First-principles data

AgBa₂Br₆Na [R3, no. 146] was studied in TASK (remark: doubtful), where its hole effective mass mh* harmonically averaged over directions equals 3.691 mₑ.
HfLiRhSn [F4̄3m, no. 216] was studied in PBEsol, where its hole effective mass mh* harmonically averaged over directions equals 0.619 mₑ, its isotropic shear modulus μ (Hill approximation) equals 74.91 GPa, its Hill-averaged Young's modulus equals 191.1 GPa, its elastic tensor component C11 equals 206.7 GPa and its elastic tensor component C12 equals 109.3 GPa.
Within TASK, O₈SiSn₆ [F4̄3m, no. 216] (remark: doubtful) is found to have a hole effective mass mh* harmonically averaged over directions of 1.585 mₑ.
Within optPBE-vdW, AlAs₃BIn [Pmn2₁, no. 31] is found to have a hole effective mass mh* harmonically averaged over directions of 0.082 mₑ.
As₂Ga₂InSb [Imm2, no. 44] was studied in TASK, where its hole effective mass mh* harmonically averaged over directions equals 0.083 mₑ.
Ba3Ca3Sr2Ta4O18 [P-6] was studied in r²SCAN+D3(BJ) (remark: doubtful), where its hole effective mass mh* harmonically averaged over directions equals 4.380 mₑ.
Within vdW-DF-cx, LiORb [F4̄3m, no. 216] (remark: doubtful) is found to have a hole effective mass mh* harmonically averaged over directions of 2.872 mₑ.
Within r2SCAN, Cs3Na3As2 [R-3m] (remark: doubtful) is found to have a hole effective mass mh* harmonically averaged over directions of 1.747 mₑ.
Within LDA, Cs2SnI3Br [I4mm] is found to have a hole effective mass mh* harmonically averaged over directions of 0.090 mₑ.
MgZn4STe4 [I-4] was studied in r2SCAN, where its hole effective mass mh* harmonically averaged over directions equals 0.330 mₑ.
Within r2SCAN, Mg₂S₃TeZn₂ [R3m, no. 160] is found to have a hole effective mass mh* harmonically averaged over directions of 0.433 mₑ.
Within PBEsol, Ge4S7O [P1] is found to have a hole effective mass mh* harmonically averaged over directions of 0.711 mₑ, an isotropic shear modulus μ (Hill approximation) of 15.71 GPa, a Hill-averaged Young's modulus of 37.33 GPa, a highest Γ-point phonon frequency of the simulation cell of 749.5 cm^-1, a mixing enthalpy with respect to P41212 GeO₂ and P41212 GeS₂ of 25.04 meV atom⁻¹ and a Hill-averaged Poisson ratio of 0.188.
Within PBEsol, CrF₆Sb [R3̄, no. 148] (remark: doubtful) is found to have a hole effective mass mh* harmonically averaged over directions of 4.102 mₑ.
Ba₂Bi₂O₂Te₃ [C2/m, no. 12] was studied in optB88-vdW, where its hole effective mass mh* harmonically averaged over directions equals 0.332 mₑ.
Within r2SCAN, Ba2La2Cu2S4TeSe [Amm2] (remark: doubtful) is found to have a hole effective mass mh* harmonically averaged over directions of 0.808 mₑ.
Within WC, As₂CaO₆Pd [R3, no. 146] (remark: doubtful) is found to have a hole effective mass mh* harmonically averaged over directions of 6.589 mₑ.
Within PBEsol, Cu₂HfS₃ [C2/m, no. 12] (remark: doubtful) is found to have a hole effective mass mh* harmonically averaged over directions of 0.923 mₑ.
Cl₂HgI₂Pb₂ [Cm, no. 8] was studied in SOGGA11, where its hole effective mass mh* harmonically averaged over directions equals 0.530 mₑ.
AgAlMg₂S₄ [I4̄2m, no. 121] was studied in WC, where its hole effective mass mh* harmonically averaged over directions equals 1.652 mₑ.
Within r2SCAN, O₃SbSc [C2/m, no. 12] is found to have a hole effective mass mh* harmonically averaged over directions of 1.326 mₑ.
Within r²SCAN+rVV10, Ga₅In₃P₈ [P3m1, no. 156] is found to have a hole effective mass mh* harmonically averaged over directions of 0.313 mₑ.
Al₃InPSb₃ [R3m, no. 160] was studied in r2SCAN, where its hole effective mass mh* harmonically averaged over directions equals 0.197 mₑ.
Within r²SCAN+D3(BJ), YHOSe [P21/m] (remark: doubtful) is found to have a hole effective mass mh* harmonically averaged over directions of 0.853 mₑ.
AgIn₂LiS₃Se [P1, no. 1] was studied in HSE12s, where its hole effective mass mh* harmonically averaged over directions equals 0.541 mₑ, its isotropic shear modulus μ (Hill approximation) equals 17.42 GPa, its Hill-averaged Young's modulus equals 46.28 GPa, its highest Γ-point phonon frequency of the simulation cell equals 341.6 cm^-1, its mixing enthalpy with respect to I4̄ LiAgIn₂S₄ and I4̄ LiAgIn₂Se₄ equals 2.688 meV atom⁻¹ and its Hill-averaged Poisson ratio equals 0.329.
Within PBEsol, AuCs₃I₂ [I4/mmm, no. 139] is found to have a hole effective mass mh* harmonically averaged over directions of 1.121 mₑ, an isotropic shear modulus μ (Hill approximation) of 4.44 GPa, a Hill-averaged Young's modulus of 11.57 GPa, an elastic tensor component C11 of 15.61 GPa and an elastic tensor component C12 of 11.56 GPa.
Within r2SCAN, Hg₂LiS₄Tl [I4̄2m, no. 121] is found to have a hole effective mass mh* harmonically averaged over directions of 0.299 mₑ.
antiperovskite BiMg₃N was studied in MVS, where its hole effective mass mh* harmonically averaged over directions equals 0.236 mₑ.
Within WC, F₆GaRb₃ [P1̄, no. 2] (remark: doubtful) is found to have a hole effective mass mh* harmonically averaged over directions of 4.978 mₑ.
Within r2SCAN, HgMg₄Te₅ [R3m, no. 160] is found to have a hole effective mass mh* harmonically averaged over directions of 0.274 mₑ.
Within rev-vdW-DF2, N₃WY [Pm, no. 6] is found to have a hole effective mass mh* harmonically averaged over directions of 0.453 mₑ.
KIrS2 [R-3m] was studied in r2SCAN, where its hole effective mass mh* harmonically averaged over directions equals 0.897 mₑ.
KNaMgTe2 [I-4m2] was studied in PBEsol, where its hole effective mass mh* harmonically averaged over directions equals 0.676 mₑ, its elastic tensor component C11 equals 36.61 GPa, its elastic tensor component C12 equals 9.41 GPa, its elastic tensor component C13 equals 8.38 GPa and its elastic tensor component C33 equals 32.62 GPa.